Simulation summary

We ran CCSD(T)//ωB97X-D3(BJ) on Sn(SiH<sub>3</sub>)<sub>3</sub>⁻ formation through loss of neutral SiH<sub>3</sub> in DEA to gaseous Sn(SiH<sub>3</sub>)<sub>4</sub> (remark: not checked against measurements) and found that its thermodynamic threshold energy at 0 K is 0.13 eV. When the gas-phase ion-pair formation e⁻ + AsH2(OMe) → AsH2⁻ + OCH3⁺ (rearranged) + e⁻ is calculated with CCSD(T)//ωB97X-D3(BJ) (remark: not checked against measurements), the thermodynamic threshold energy at 0 K is 8.79 eV. When the gas-phase reaction e + (CF<sub>3</sub>)<sub>2</sub>CHOH → (CF<sub>3</sub>)<sub>2</sub>COH + H⁺ + 2e (parent molecule: hexafluoroisopropanol) is calculated with PBE0-D3(BJ)//ωB97X-D3(BJ), the thermodynamic threshold energy at 0 K is 17.50 eV. When the gas-phase dissociative ionization e⁻ + Ga(OEt)2 → Ga(OEt)⁺ + OEt + 2 e⁻ is calculated with PBE0-D3(BJ)//ωB97X-D3(BJ) (remark: not checked against measurements; a structure keeps a stray imaginary mode), the thermodynamic threshold energy at 0 K is 10.14 eV. When the gas-phase dissociative ionization e⁻ + TeO(OH) → TeO⁺ + OH + 2 e⁻ is calculated with CCSD(T)//ωB97X-D3(BJ) (remark: not checked against measurements), the thermodynamic threshold energy at 0 K is 11.93 eV. When the gas-phase dissociative ionization e⁻ + ReO3F → ReO2F + O⁺ + 2 e⁻ is calculated with r²SCAN-D4//ωB97X-D3(BJ) (remark: not checked against measurements), the thermodynamic threshold energy at 0 K is 20.09 eV. We ran ωB97M-V//ωB97X-D3(BJ) on the formation of the HfCl<sub>3</sub>⁺/SiH<sub>3</sub>⁻ ion pair in electron collisions with free Hf(SiH<sub>3</sub>)Cl<sub>3</sub> molecules (remark: not checked against measurements) and found that its thermodynamic threshold energy at 0 K is 9.00 eV. When the gas-phase dissociative ionization e⁻ + PCl2(NEt2) → PCl2⁺ + NEt2 + 2 e⁻ is calculated with PBE0-D3(BJ)//ωB97X-D3(BJ) (remark: not checked against measurements), the thermodynamic threshold energy at 0 K is 11.63 eV. When the gas-phase dissociative electron attachment e⁻ + Se(vinyl)2 → Se(vinyl) + C2H3⁻ is calculated with PBE0-D3(BJ)//ωB97X-D3(BJ) (remark: not checked against measurements), the thermodynamic threshold energy at 0 K is 2.47 eV. When the gas-phase ion-pair formation e⁻ + SeH(SiH3) → Se(SiH3)⁺ + H⁻ + e⁻ is calculated with CCSD(T)//ωB97X-D3(BJ) (remark: not checked against measurements), the thermodynamic threshold energy at 0 K is 11.64 eV. We ran B2GP-PLYP-D3(BJ)//ωB97X-D3(BJ) on the gas-phase reaction e + WHF<sub>5</sub> → WF<sub>5</sub> + H⁺ + 2e (remark: not checked against measurements) and found that its thermodynamic threshold energy at 0 K is 15.52 eV. We ran r²SCAN-D4//ωB97X-D3(BJ) on the gas-phase DI process e⁻ + NiI(NH<sub>2</sub>) → 2e⁻ + NiI⁺ + NH<sub>2</sub> (remark: not checked against measurements; a ground state's spin is unsure) and found that its thermodynamic threshold energy at 0 K is 11.34 eV. When the gas-phase dissociative ionization e⁻ + InH(OtBu) → InH⁺ + OtBu + 2 e⁻ is calculated with PBE0-D3(BJ)//ωB97X-D3(BJ) (remark: not checked against measurements), the thermodynamic threshold energy at 0 K is 9.80 eV. We ran B2GP-PLYP-D3(BJ)//ωB97X-D3(BJ) on the gas-phase ion-pair formation e⁻ + MoO2(NMe2) → MoO(NMe2)⁺ + O⁻ + e⁻ (remark: not checked against measurements) and found that its thermodynamic threshold energy at 0 K is 12.57 eV. We ran PBE0-D3(BJ)//ωB97X-D3(BJ) on the gas-phase DEA reaction YCl<sub>3</sub>(CO) + e⁻ → YCl<sub>2</sub>(CO) + Cl⁻ (remark: not checked against measurements) and found that its thermodynamic threshold energy at 0 K is 1.33 eV. We ran r²SCAN-D4//ωB97X-D3(BJ) on the gas-phase dipolar dissociation e⁻ + VO → V⁺ + O⁻ + e⁻ (remark: not checked against measurements) and found that its thermodynamic threshold energy at 0 K is 12.01 eV. When the gas-phase dissociative ionization e⁻ + TiCp(NH2)2 → Ti(NH2)2 + Cp⁺ + 2 e⁻ is calculated with B2GP-PLYP-D3(BJ)//ωB97X-D3(BJ) (remark: not checked against measurements), the thermodynamic threshold energy at 0 K is 12.53 eV. When the gas-phase dissociative ionization e⁻ + 2-C5F8 → CF3CFCCCF3⁺ + F + 2 e⁻ (parent molecule: octafluoro-2-pentyne) is calculated with r²SCAN-D4//ωB97X-D3(BJ), the thermodynamic threshold energy at 0 K is 13.49 eV. When the gas-phase ion-pair formation e⁻ + CF2=CFCH=CH2 → CH2CCFCF2⁺ + H⁻ + e⁻ (parent molecule: 1,1,2-trifluoro-1,3-butadiene) is calculated with CCSD(T)//ωB97X-D3(BJ) (remark: not checked against measurements), the thermodynamic threshold energy at 0 K is 11.40 eV. When the gas-phase dissociative electron attachment e⁻ + CuCl(PMe3) → CuCl⁻ + PMe3 is calculated with PBE0-D3(BJ)//ωB97X-D3(BJ) (remark: not checked against measurements), the thermodynamic threshold energy at 0 K is 0.95 eV. We ran r²SCAN-D4//ωB97X-D3(BJ) on the gas-phase dissociative ionization e⁻ + WOCl4(AsH3) → WOCl4 + AsH3⁺ + 2 e⁻ (remark: not checked against measurements) and found that its thermodynamic threshold energy at 0 K is 9.99 eV. When the gas-phase dissociative ionization e⁻ + SiMe2(nPr) → SiMe2 + nPr⁺ (rearranged) + 2 e⁻ is calculated with ωB97M-V//ωB97X-D3(BJ) (remark: not checked against measurements), the thermodynamic threshold energy at 0 K is 9.48 eV. We ran r²SCAN-D4//ωB97X-D3(BJ) on the gas-phase dissociative electron attachment e⁻ + CH2=C=CH2 → CH2C≡CH + H⁻ (parent molecule: allene) (remark: not checked against measurements) and found that its thermodynamic threshold energy at 0 K is 3.00 eV. We ran CCSD(T)//ωB97X-D3(BJ) on the reaction GeHCl<sub>2</sub>(g) + e⁻ → GeHCl⁺(g) + Cl⁻(g) + e⁻ (remark: not checked against measurements) and found that its thermodynamic threshold energy at 0 K is 8.43 eV. We ran B2GP-PLYP-D3(BJ)//ωB97X-D3(BJ) on the gas-phase dissociative electron attachment e⁻ + GaMe2(nPr) → GaMe2 + nPr⁻ (remark: not checked against measurements) and found that its thermodynamic threshold energy at 0 K is 3.17 eV. When CHClI⁻ formation by electron attachment to gas-phase CHClI<sub>2</sub> with loss of a neutral iodine atom is calculated with B2GP-PLYP-D3(BJ)//ωB97X-D3(BJ) (remark: not checked against measurements), the thermodynamic threshold energy at 0 K is 0.30 eV. When ZnCl(CO)⁻ formation by electron attachment to gas-phase ZnCl<sub>2</sub>(CO) with loss of a neutral chlorine atom is calculated with B2GP-PLYP-D3(BJ)//ωB97X-D3(BJ) (remark: not checked against measurements), the thermodynamic threshold energy at 0 K is 2.29 eV. When the gas-phase dissociative ionization e⁻ + SiH2(SMe2) → SiH2 + Me2S⁺ + 2 e⁻ is calculated with r²SCAN-D4//ωB97X-D3(BJ) (remark: not checked against measurements), the thermodynamic threshold energy at 0 K is 9.73 eV. We ran CCSD(T)//ωB97X-D3(BJ) on the gas-phase dissociative electron attachment e⁻ + Te(OH) → Te⁻ + OH (remark: not checked against measurements) and found that its thermodynamic threshold energy at 0 K is 0.73 eV. We ran PBE0-D3(BJ)//ωB97X-D3(BJ) on the gas-phase dissociative electron attachment e⁻ + BMe3(OH2) → BMe2(OH2)⁻ (as loosely held pieces) + CH3 (remark: not checked against measurements) and found that its thermodynamic threshold energy at 0 K is 3.74 eV. We ran ωB97M-V//ωB97X-D3(BJ) on the gas-phase DI channel e⁻ + IrO<sub>3</sub> → 2e⁻ + IrO<sub>2</sub>⁺ + O (remark: not checked against measurements; the double hybrid and the other functionals disagree) and found that its thermodynamic threshold energy at 0 K is 14.73 eV. When the gas-phase DI channel e⁻ + SnHI → 2e⁻ + SnI⁺ + H is calculated with ωB97M-V//ωB97X-D3(BJ) (remark: not checked against measurements), the thermodynamic threshold energy at 0 K is 9.50 eV.